Computed values

Compound	Symmetry	Case	Theory	Result
Mg<sub>2</sub>MoWSe<sub>8</sub> (magnesium molybdenum tungsten selenide)	P2, No. 3	-	DFT-PBEsol	DOS within ~0.4 eV of E<sub>F</sub> 0.393 states/eV per atom; alloy formation enthalpy from the P2/c parent compounds MgMoSe<sub>4</sub> and MgWSe<sub>4</sub> 0.026 meV atom⁻¹
MgInVCl<sub>6</sub> (magnesium indium vanadium chloride)	P312, No. 149	(11-20) surface, 12.6 Å film	r²SCAN+rVV10	magnetic moment per atom 0.22 μ_B/atom
ordered RuGe<sub>0.125</sub>Si<sub>0.875</sub>	P4/mmm, No. 123	neutral point defect V<sub>Si</sub> (site 1 of 5), 32-atom cell	hybrid DFT (HSE06)	DOS within ~0.4 eV of E<sub>F</sub> 0.166 states/eV per atom
Hf<sub>6</sub>InN (hafnium indium nitride)	R-3, No. 148	(11-20) surface, 8.4 Å film	DFT-PBEsol	work function φ 3.67 eV
RuCuO4	P21/c	(001) surface, 10.3 Å film	DFT (r2SCAN)	work function φ 5.99 eV
TiTa5Al2C4	P3m1	Hf substituting for Ti, 1 in 4	hybrid DFT (HSE06)	DOS within ~0.4 eV of E<sub>F</sub> 0.217 states/eV per atom
Ba<sub>2</sub>Au<sub>4</sub>Ga<sub>3</sub>Sb (barium gold gallium antimonide)	P-4m2, No. 115	point defect Ge<sub>Sb</sub>, 1 in 4	hybrid DFT (HSE06)	DOS within ~0.4 eV of E<sub>F</sub> 0.399 states/eV per atom
Ti2V2Mn	I4/mmm	-	PET-OMat-S (machine-learned potential)	atomic volume 14.1 Å³ per atom
W<sub>2</sub>B<sub>3</sub> (tungsten boride)	Imm2, No. 44	(100) surface, 6.1 Å film	DFT-PBEsol	surface energy σ 3.73 J/m^2
PtPd<sub>2</sub>Te<sub>6</sub> (platinum palladium telluride)	P-3m1, No. 164	point defect Br<sub>Te</sub> (site 2 of 3), 1 in 24	r²SCAN+SOC	DOS within ~0.4 eV of E<sub>F</sub> 0.450 states/eV per atom
Mg2Cd3S4Se	Imm2	-	PET-OMat-S (machine-learned potential)	K<sub>0</sub> 52 GPa
C15 TaV<sub>2</sub>	Fd-3m, No. 227	point defect Sb<sub>V</sub>, 1 in 16	HISS	DOS within ~0.4 eV of E<sub>F</sub> 0.459 states/eV per atom